{"formula": "amorphous gallium zinc oxide with an atomic Ga:Zn ratio of 5:1", "case": "Ga atom (bonded to 4 O at 1.80 to 1.87 Å) (the higher in coupling of 2 such), undefected host, quenched structure no. 3", "xc": "LAK on r²SCAN geometries", "remark": "such values missed their lab check; a learned potential made the glass", "quadrupole coupling C_Q of ⁷¹Ga [MHz]": 18.7}